* monoclinic ordered GaP0.5As0.5 (C2, No. 5): PBE lattice parameter a 5.623 Å, cell parameter along the b axis 5.616 Å, lattice parameter c 5.630 Å, mass density 4.583 g/cm³, average nearest-neighbor distance ⟨dNN⟩ 2.420 Å, mean bond length at the As site for 4-fold coordination 2.465 Å
* ScIn3Al2N6 (Cm): PBEsol lattice parameter a 12.41 Å, cell parameter along the b axis 3.367 Å, lattice parameter c 8.027 Å
* TaNbC2 (Pmma), Sn substituting for Nb, 1 in 8: PBEsol lattice parameter a 5.336 Å, cell parameter along the b axis 3.095 Å, lattice parameter c 5.361 Å, mean dopant–neighbour distance over the 6 closest atoms 2.281 Å, volumetric strain based on volume per atom 1.031 %
* trigonal CO2 (P3_121, No. 152): PBEsol lattice parameter a 4.022 Å, lattice parameter c 4.585 Å, mass density 3.413 g/cm³, average nearest-neighbor distance ⟨dNN⟩ 1.393 Å, shortest interatomic distance d_min 1.393 Å [experiment: CO2 (solid, Pa-3): density 1.6 g/cm³ (solid CO2, low temperature)]